With HSE06-D3(BJ)//r2SCAN+rVV10 with a CCSD(T) cluster correction, we obtain for the etch step (*Si)GeF3 + HCl(g) → *SiH + GeClF3(g) (HCl breaking the last Ge-Si back bond) on (111)-oriented silicon in which every top surface atom carries one H atom (1.15 nm² slab model) (remark: not checked against measurements) a reactant adsorption energy (negative if bound) of -0.25 eV, an energy of reaction for infinitely separated reactants and products of 0.22 eV, a relative energy of the adsorbed product state (separated reactants = 0) of -0.03 eV and a desorption energy E$_{des}$ of the volatile product of 0.25 eV.